Computed values

DD-RSH-CAM run on ZnInGaO₄ (zinc indium gallium oxide) in R3m, lanthanum at the gallium position finished: La–O nearest-neighbour bond length for charge +2 = 2.22 Å, La displacement from the ideal lattice site, charge state +2 = 0.33 Å